Ca<sub>3</sub>Cu<sub>6</sub>As<sub>3</sub>Sb<sub>2</sub>P in No. 157 was studied in vdW-DF3-opt1 (remark: doubtful: it includes the strain energy of another functional's geometry), where its E<sub>mix</sub> (ref. CaCu<sub>2</sub>AsSb and CaCu<sub>2</sub>AsP, both P3m1) equals 3.569 meV per atom.